| Formula | System | Theory | Remark | Result |
|---|---|---|---|---|
| a-SiO₂ (4.1 Si-CH₃/nm²) | C atom (in a molecule with no bond to the surface; bonded to 3 H and O) of intact adsorbed Hf(MeCp)2Me(OMe), adsorbate coverage of 0.69 per nm² | HSE06 ΔSCF on r2SCAN+rVV10 geometries | its lab check passed, but had no case like this; one small patch, and a learned potential made the glass | EB(C 1s) (adsorbate-free surface E_vac = 0, calibrated to one experimental line) 290.90 eV |
| clean (111) surface of rhodium | C atom (bonded to H and 2 C, and to 2 Rh of the surface) of intact adsorbed Ru(EtCp)2, adsorbate coverage of 1.01 per nm² | PBEsol ΔSCF on r2SCAN+rVV10 geometries | its lab check passed, but had no case like this; partly dissociated, with a bond stretched by over 18% | carbon 1s electron binding energy below the Fermi level after calibration against a single experimental peak 284.55 eV |
| hydroxylated monoclinic HfO2(-111), with 2.3 terminal OH and 2.3 bridging OH per nm² | C atom (in CH3O3S; bonded to 3 H and S) of reacted MeSO3H (split into CH3O3S (on Hf) and H (on O)), coverage 0.76 per nm² | PBEsol ΔSCF on r2SCAN+rVV10 geometries | its lab check passed, but had no case like this; other products may be lower | EB(C 1s) (adsorbate-free surface E_vac = 0, calibrated to one experimental line) 290.63 eV |
| bare Ge(100), with buckled dimers (p(2×2)) | C atom (bonded to 3 H and C; one of 2 alike) of intact adsorbed acetylacetone (enol), coverage 0.78 per nm² | r2SCAN ΔSCF on r2SCAN+rVV10 geometries | - | EB(C 1s) (adsorbate-free surface E_vac = 0, calibrated to one experimental line) 289.50 eV |